DFT results

compound  space group  system  method  remark  substitution energy [eV]
Ta₂MoN₃  #187  P substitutional on N (next to 6 Ta), 1 in every 12 substituted  r2SCAN+rVV10+SOC  -  3.27
FeAsO4  C2  Co substituting for Fe, 1 in 4  DFT-r2SCAN  -  1.41
BiSbSe2Te  P-1  I substituting for Se (next to 2 Bi and 1 Sb), 1 in 12  HSE06+D3(BJ)  -  0.32
SnSi₃CGe₃  #38  Bi substitutional on Si (4-fold site), 1 in every 12 substituted  MS-PBEl  doubtful: it includes the strain energy of another functional's geometry  -0.33
Zr₄RuN₂  #63  Hf substitutional on Zr (next to 2 N and 2 Ru), 1 in every 16 substituted  r2SCAN+SOC  -  -0.01
ZrRhNiIn  #216  Cd substitutional on In, 1 in every 8 substituted  DFT-PBEsol  -  0.53
β-Sr2SiO4  P21/c  Ag substituting for Sr (8-fold site), 1 in 8  DFT-r2SCAN  -  7.75
Ba₂MgMoO₆  #225  Sb substitutional on Mg, 1 in every 4 substituted  DFT-HSE06  doubtful: it includes the strain energy of another functional's geometry  5.22
Ag2Al2SSe3  C2  P substituting for S, 1 in 4  DFT-PBEsol  -  1.83
Ti₂Pt  #139  Ag substitutional on Pt, 1 in every 9 substituted  DFT-HSE06  -  2.39
W₂Mo₂STe₇  #156  Sn substitutional on W (next to 6 Te), 1 in every 6 substituted  optPBE-vdW  doubtful: it includes the strain energy of another functional's geometry  2.70
K2BaBiH  P2/m  La substituting for Ba, 1 in 6  DFT-r2SCAN  doubtful  1.00
Ti4Co7Ge6  Im-3m  Li substituting for Ti, 1 in 8  DFT-PBEsol  -  1.16
TiAl3-type VPt₃  -  Ni substitutional on Pt (site 1 of 2), 1 in every 24 substituted  r2SCAN+rVV10  doubtful  0.16
aluminium antimonide  #205  Cd substitutional on Al, 1 in every 16 substituted  PET-OMat-S+D3(BJ) (machine-learned potential)  -  0.14
Cu2ZnGeTe4  I-42m  As substituting for Zn, 1 in 4  WC  doubtful: it includes the strain energy of another functional's geometry  1.74